DFT results

Within DFT (r2SCAN), Al substituting for Mo at the coincidence interface of tetragonal MoSi$_{2}$(110) with N-terminated WC-type TaN(0001) (lowest-energy site, one solute atom per 0.71 nm², 4:9 surface unit cell match, twist angle 0.1°, TaN strain 2.8% and 2.5%) (remark: an idealized interface, with no sites tried inside the TaN; a lower, rearranged form isn't counted; may not be fully relaxed) is found to have a distance between the aluminum solute and its closest nitrogen neighbor of 1.91 Å, a Q$_{Bader}$(Al solute) of 2.09 e, a Hirshfeld-partitioned magnetic moment of solute Al of 0.01 μ_B and an Al solute Voronoi volume of 13.0 Å^3.